initially bare Si(100), with buckled dimers (p(2×2)), after adding 13.5 F per nm², one impact of a neutral 15 eV Ar atom, incident along the normal, aimed at a point 0.1 Å from the highest Si atom, on a line that passes 1.30 Å from F 0.8 Å above the top and 1.50 Å from F 0.6 Å above the top, slab at 0 K, at the moment of the greatest force on the projectile
functional: RPBE on r2SCAN geometries
remark: not checked against measurements; one trajectory, not a mean
potential energy (relative to the slab at rest and the projectile far away): 8.28 eV